crystal & system & theory & remark & smallest bond length d(Ga–O) [angstrom] & distance from Ga to its farthest bonded O neighbor [angstrom] & substrate–adsorbate bond distance d(Ga–Cl) [angstrom] \\
\hline
clean a-InGaZnO$_{4}$ slab & surface Ga atom (bonded to 3 O, and to Cl of the adsorbate; 1.1 Å below the adsorbate-free surface's top heavy atom) beside reacted SiHCl3 (split into Cl2HSi (on O and Zn) and Cl (on Ga)), surface concentration Γ = 0.86 nm⁻² & r²SCAN+rVV10 & one small patch, and a learned potential made the glass; other products may be lower & 1.81 & 1.89 & 2.14 \\